## barium molybdenum oxide (BaMo2O4) (#13)
r2SCAN+U results
calculated band gap: 2.38 eV